Simulation summary

GaN with an a-Mg0.5Ta0.5O1.07N0.46 overlayer by r2SCAN with hybrid band edges (remark: a learned potential made the glass) => valence band offset (hole barrier) 0.168 eV
GaN with an a-Sc0.8Hf0.2O1.37N0.15 overlayer by r2SCAN with hybrid band edges (remark: a learned potential made the glass) => valence band offset (hole barrier) 0.243 eV
crystalline Ag3Pt on amorphous ZrO2 with 4.5 O/nm² between them by r2SCAN with HSE06 band edges (remark: a learned potential made the glass; doubtful) => EF − Ev at the interface 1.948 eV
crystalline W3Zr on amorphous ZrO2 with 4.5 O/nm² between them by r2SCAN with HSE06 band edges (remark: a learned potential made the glass; doubtful) => EF − Ev at the interface 4.102 eV
largely disordered CaIr/a-Al2O3 stack, interfacial oxygen 2 nm⁻² by r2SCAN with HSE06 band edges (remark: a learned potential made the glass; doubtful) => EF − Ev at the interface 5.153 eV
La3Hf on amorphous HfO2 by r2SCAN with HSE06 band edges (remark: a learned potential made the glass; doubtful) => EF − Ev at the interface 4.543 eV
HfNi on amorphous Al2O3 by r2SCAN with HSE06 band edges (remark: a learned potential made the glass; doubtful) => EF − Ev at the interface 4.563 eV
NiRu on amorphous SiO2 by r2SCAN with HSE06 band edges (remark: a learned potential made the glass; doubtful) => EF − Ev at the interface 4.986 eV